Calculated properties

crystal & symmetry & expt. & functional & result \\
\hline
La$_3$Lu$_4$Th$_4$ & I4/mmm, No. 139 & - & r²SCAN & bulk modulus 41 GPa \\
C14 Laves phase EuMg$_2$ & - & - & GGA-PBE & density 3.82 g/cm³; energy above competing phases -28 meV/atom; cohesive energy 1.77 eV/atom; states at Fermi level 0.86 per eV per atom \\
LiNbN2 & Pmma & - & r²SCAN & formation energy -1.13 eV per atom \\
BaI$_2$ & Cmce, No. 64 & BaI2 (Pnma): formation enthalpy -602 kJ/mol, or -2.08 eV/atom (298 K) & GGA-PBE & formation energy -1.80 eV per atom \\
CsCoO2 & P212121 & - & PBE+U & volume 18.8 Å³ per atom \\
TiV2O4 & Cmmm & - & r²SCAN & volume 10.7 Å³ per atom \\
Ni2In5Sn & P-4m2 & - & r²SCAN & density 7.78 g/cm³; energy above competing phases 18 meV/atom; cohesive energy 3.21 eV/atom; states at Fermi level 0.41 per eV per atom \\
Cs3MnO2(SeO3) & P-1 & - & PBE+U & largest atomic moment 3.15 μB; magnetisation 0.00 T; lead of parallel spins over the best other order -23 meV per magnetic atom \\